Calculated properties

orthorhombic perovskite sodium zinc fluoride(010) surface / HSE06, as a correction to r2SCAN+rVV10 (remark: from the mean of two faces 0.9 eV apart; about 0.6 eV more on a face of like energy) / ionisation energy by HSE06 8.31 eV / electron affinity by HSE06 1.86 eV